Calculated properties

1. Co3GaSnS2 [R-3m, rhombohedral]: r2SCAN+rVV10 formation energy per atom -0.32 eV/atom
2. Cd2Ge2Sb3P [C2]: r2SCANh formation energy per atom -0.05 eV/atom
3. inverse spinel CuCo2O4 [Imma, orthorhombic]: r²SCAN formation energy per atom -1.11 eV/atom
4. Cu2HgSiTeS3 [Cm, monoclinic]: r²SCAN formation energy per atom -0.38 eV/atom
5. Sc10Sn3Te3 [P-62m, hexagonal]: r²SCAN formation energy per atom -0.86 eV/atom
6. Ho2CuSi4O12 [P-1, triclinic]: r²SCAN formation energy per atom -3.07 eV/atom
7. LiBa8Ag7Te8F8 [I-4m2, tetragonal]: r2SCAN+rVV10 formation energy per atom -2.27 eV/atom
8. Ti3V3C [Fd-3m, cubic]: r²SCAN formation energy per atom -0.22 eV/atom